| formula | symmetry | case | theory | remark | result |
|---|---|---|---|---|---|
| VMn3O8 | R-3m | +2.25% uniaxial strain along [11-20], other dimensions held | DFT (LDA) | - | average DOS within approximately ±0.4 eV of the Fermi level 0.350 states/eV per atom; largest single-site spin moment (m_max) 2.751 μB |
| ThCd2 | P6/mmm, #191 | - | DFT (LDA) | without LO-TO splitting | highest phonon wavenumber at q = 0 (without LO–TO splitting) 153 cm^-1 |